DFT results

AgCuGa2Te3S (Cm) (+1.5% biaxial strain in the (001) plane) was studied in r²SCAN+SOC, where its V/N equals 27 Å³ per atom.

CaLi$_{2}$Te$_{4}$Th (P2/m) was studied in PET-OMat-S (machine-learned potential), where its V/N equals 30 Å³ per atom.

Within GFN1-xTB (tight binding), InGaN2 (P-4m2) (+1% biaxial strain in the (100) plane) is found to have a V/N of 15 Å³ per atom.

Pt$_{2}$Se$_{7}$TeZr$_{2}$ (P3m1) (uniaxial strain ε = +1.5% along [1$\bar{1}$00]) was studied in rVV10, where its V/N equals 25 Å³ per atom.

AsGa$_{2}$Sb (P3m1) (under 2 GPa pressure) was studied in GAM, where its V/N equals 27 Å³ per atom.

Within r²SCAN, AlAuS$_{2}$ (I$\bar{4}$2d) is found to have a V/N of 21 Å³ per atom.

Within GGA-PBEsol, half-Heusler GeHfPt (F$\bar{4}$3m) is found to have a V/N of 19 Å³ per atom.

Al$_{4}$CoCuNi$_{2}$ (Pmmm) was studied in optB88-vdW, where its V/N equals 12 Å³ per atom.

AlRuW$_{2}$ (I4/mmm) was studied in HSE, where its V/N equals 15 Å³ per atom.

Al$_{3}$As$_{4}$GaIn$_{2}$P$_{2}$ (Cm) was studied in DFT-LDA, where its V/N equals 23 Å³ per atom.

Within HSE, AlCu$_{3}$ (R$\bar{3}$m) is found to have a V/N of 13 Å³ per atom.

Within GGA-PBEsol, GePb$_{3}$Si$_{4}$ (Pm) is found to have a V/N of 27 Å³ per atom.